Computed values

splitting of CH2OH* into co-products CH2* and OH* on the (110) face of tungsten by optB88-vdW//rev-vdW-DF2 (remark: the same calculation in rev-vdW-DF2 missed its lab check) → activation barrier from the adsorbed reactant 0.20 eV
reaction Al(C2H5)2(EtCp)* → Al(C2H5)(EtCp)* + C2H5* on Al/Ni-terminated NiAl(110) by rev-vdW-DF2 (remark: this method missed its lab check; a bond is so stretched that an adsorbate may be little more than its pieces; the path may not begin at the reactant's pose) → activation barrier from the adsorbed reactant 0.23 eV
*Al(N(CH3)2)3F → *Al(N(CH3)2)2F + *N(CH3)2 on Al3Ta(110) (Al-terminated) by r2SCAN+rVV10//rev-vdW-DF2 (remark: the same calculation in rev-vdW-DF2 missed its lab check; the barrier may be too low, as DFT didn't follow the whole path) → activation barrier from the adsorbed reactant 0.28 eV
surface reaction SiI3N(C(CH3)(NCH(CH3)2))(CH(CH3)2)(ads) → SiI2N(C(CH3)(NCH(CH3)2))(CH(CH3)2)(ads) + I(ads) on NiSi2(111) (Si termination) by RPBE//rev-vdW-DF2 (remark: a lower, chelated state may have been missed; the barrier may be too low, as DFT didn't follow the whole path; the reactant is unbound in this method, so this means little) → activation barrier from the adsorbed reactant 0.55 eV
the reaction CH2CHCC* → CHCHCC* + H* on Al/Rh-terminated RhAl(110) by rev-vdW-DF2 (remark: this method missed its lab check) → activation barrier from the adsorbed reactant 0.54 eV
splitting of Ir(CH2CHCH2)(CO)3* into co-products Ir(CH2CHCH2)(CO)2* and CO* on the (111) face of iridium by optB88-vdW//rev-vdW-DF2 (remark: the same calculation in rev-vdW-DF2 missed its lab check; a bond is so stretched that an adsorbate may be little more than its pieces; a ligand is bound by another atom than usual; it probably has a faster way to split) → activation barrier from the adsorbed reactant 0.05 eV
reaction Ru(PhEt)* → Ru(cyclo[C(CHCH3)CHCHCHCHCH])* + H* on Ru(10-11), PhEt: ethylbenzene by optB88-vdW//rev-vdW-DF2 (remark: the same calculation in rev-vdW-DF2 missed its lab check) → activation barrier from the adsorbed reactant 0.64 eV
the reaction RhCl* → Rh* + Cl* on Rh(111) by RPBE//rev-vdW-DF2 → activation barrier from the adsorbed reactant 0.32 eV
CH2CCH2* → CH2CCH* + H* on Al/Ir-terminated IrAl(110) by r2SCAN+rVV10//rev-vdW-DF2 (remark: the same calculation in rev-vdW-DF2 missed its lab check) → activation barrier from the adsorbed reactant 0.44 eV, energy of the transition state relative to the gas-phase reactant -1.57 eV
splitting of Si(CH3)2(OH)* into co-products Si(CH3)2* and OH* on the (110) face of molybdenum by RPBE//rev-vdW-DF2 → activation barrier from the adsorbed reactant 0.58 eV
splitting of SiH2CH3* into co-products CH3* and SiH2* on the (111) face of nickel by r2SCAN+rVV10//rev-vdW-DF2 (remark: the same calculation in rev-vdW-DF2 missed its lab check) → activation barrier from the adsorbed reactant 1.05 eV
MoO2I2(ads) → MoO2I(ads) + I(ads) on hexagonal MoSi2(10-11) (Si termination) by rev-vdW-DF2 (remark: this method missed its lab check; it probably has a faster way to split) → activation barrier from the adsorbed reactant 0.05 eV, energy of the transition state relative to the gas-phase reactant -3.57 eV
SiHCH3* dissociation to SiCH3* + H* over the Ru/Si-terminated CsCl-type RuSi(110) slab by RPBE//rev-vdW-DF2 → activation barrier from the adsorbed reactant 0.39 eV
decomposition CH2OH* → HCHO* + H* over Al-terminated γ-TiAl(110) by RPBE//rev-vdW-DF2 → activation barrier from the adsorbed reactant 0.71 eV
elementary step *MoO → *Mo + *O on the Si-terminated (110) surface of Mo3Si by optB88-vdW//rev-vdW-DF2 (remark: the same calculation in rev-vdW-DF2 missed its lab check; the saddle has no imaginary mode on a rigid slab) → activation barrier from the adsorbed reactant 0.92 eV
SiH2Cl2_ads → SiHCl2_ads + H_ads on silicon-terminated TaSi2(10-12) by rev-vdW-DF2 (remark: this method missed its lab check) → activation barrier from the adsorbed reactant 0.04 eV, energy of the transition state relative to the gas-phase reactant -0.84 eV
reaction Ti(N(CH3)2)2(NH3)* → Ti(HN(CH3)2)(N(CH3)2)(NH2)* on N/Ti-terminated TiN(100) by optB88-vdW//rev-vdW-DF2 (remark: the same calculation in rev-vdW-DF2 missed its lab check) → activation barrier from the adsorbed reactant 0.99 eV
transformation of surface-bound MoO(NH2)Cl4 into surface-bound MoO(HCl)(NH)Cl3 on the Mo/N-terminated (001) facet of β-phase Mo2N by optB88-vdW//rev-vdW-DF2 (remark: the same calculation in rev-vdW-DF2 missed its lab check) → activation barrier from the adsorbed reactant 1.80 eV
SiBr3Cl_ads → SiBr2Cl_ads + Br_ads on silicon-terminated TiSi2(111) with the C54 structure by RPBE//rev-vdW-DF2 (remark: the reactant is unbound in this method, so this means little) → activation barrier from the adsorbed reactant 0.63 eV
surface reaction C2H5(a) → C2H4(a) + H(a) on the Si termination of TiSi(210) (unit cell axes b < c < a) by r2SCAN+rVV10//rev-vdW-DF2 (remark: the same calculation in rev-vdW-DF2 missed its lab check) → activation barrier from the adsorbed reactant 0.71 eV
SiH3Cl* → SiH3* + Cl* on Ni/Si-terminated NiSi(111) by RPBE//rev-vdW-DF2 (remark: a lower path, on which other bonds change too, may exist; the reactant is unbound in this method, so this means little) → activation barrier from the adsorbed reactant 0.61 eV
splitting of Pt(CH3)3* into co-products Pt(CH3)2* and CH3* on the (111) face of platinum by r2SCAN+rVV10//rev-vdW-DF2 (remark: the same calculation in rev-vdW-DF2 missed its lab check) → activation barrier from the adsorbed reactant 0.62 eV
reaction AlCpI2* → AlI2* + (Cp)* on Al/Sc-terminated Al3Sc(111) by rev-vdW-DF2 (remark: this method missed its lab check) → activation barrier from the adsorbed reactant 0.24 eV, energy of the transition state relative to the gas-phase reactant -2.22 eV
SiHN(CH3)2(a) → N(CH3)2(a) + SiH(a) at the Si-terminated Mo5Si3(110) surface by RPBE//rev-vdW-DF2 → activation barrier from the adsorbed reactant 1.16 eV
bond scission of adsorbed NH2NH that gives NH2N* and H* on copper (111) by rev-vdW-DF2 (remark: this method missed its lab check) → activation barrier from the adsorbed reactant 1.49 eV
CH2CNH_ads → CH2CN_ads + H_ads on aluminum-terminated RuAl(100) by r2SCAN+rVV10//rev-vdW-DF2 (remark: the same calculation in rev-vdW-DF2 missed its lab check) → activation barrier from the adsorbed reactant 1.78 eV, energy of the transition state relative to the gas-phase reactant -0.65 eV
the reaction cyclo[C(CH)CCHCHCH]* → CHCCHCHCHC* on Si-terminated IrSi(011) (axes b < a < c) by RPBE//rev-vdW-DF2 (remark: a much lower path may exist) → activation barrier from the adsorbed reactant 2.00 eV